First-principles data

According to B3LYP-D4/C-PCM with 12 explicit outer waters, the aqueous [PbCl2(OH)(H2O)]⁻ ion (seesaw, singlet) has a mean bond length from Pb to Cl of 2.891 Å, a mean bond length from Pb to hydroxide of 2.267 Å, a mean bond length from Pb to water of 2.612 Å, a number of hydrogen bonds donated to the outer waters of 3 and a number of hydrogen bonds accepted from the outer waters of 6.